## monoclinic LaLuSiO$_5$ (P2$_1$/c, No. 14)
r2SCAN results
density: 6.52 g/cc
formation energy ΔE$_{cp}$ relative to the most competing phases: 11 meV atom⁻¹
cohesion energy: 6.99 eV per atom

## monoclinic Th$_2$As$_3$S (P2$_1$/m, No. 11)
r2SCAN results
density: 8.51 g/cc
formation energy ΔE$_{cp}$ relative to the most competing phases: -38 meV atom⁻¹
cohesion energy: 5.44 eV per atom
electronic DOS g(E$_F$): 0.20 per eV per atom

## triclinic Nb$_7$V$_8$AsO$_{32}$ (P1, No. 1)
HSE06 results
density: 5.41 g/cc
formation energy ΔE$_{cp}$ relative to the most competing phases: 73 meV atom⁻¹

## hexagonal Ca$_3$Ga$_2$As$_2$S$_2$ (P6$_3$/mmc, No. 194)
r2SCAN results
density: 3.80 g/cc
formation energy ΔE$_{cp}$ relative to the most competing phases: 1 meV atom⁻¹
cohesion energy: 4.14 eV per atom

## Y5Rh4 (Pnma)
r2SCAN results
density: 7.18 g/cc
formation energy ΔE$_{cp}$ relative to the most competing phases: 13 meV atom⁻¹
cohesion energy: 5.51 eV per atom
electronic DOS g(E$_F$): 0.39 per eV per atom

## orthorhombic CaMn$_2$AsN (Cmcm, No. 63)
r2SCAN results
density: 4.98 g/cc
formation energy ΔE$_{cp}$ relative to the most competing phases: 5 meV atom⁻¹
cohesion energy: 4.11 eV per atom

## Zr8Pd9Sn7 (F-43m)
r2SCAN results
density: 8.18 g/cc
cohesion energy: 5.14 eV per atom
electronic DOS g(E$_F$): 0.265 per eV per atom

## hexagonal Sr$_2$(CN$_2$)F$_2$ (P6$_3$/mmc, No. 194)
r2SCAN+rVV10 results
density: 3.62 g/cc
formation energy ΔE$_{cp}$ relative to the most competing phases: 11 meV atom⁻¹
cohesion energy: 5.68 eV per atom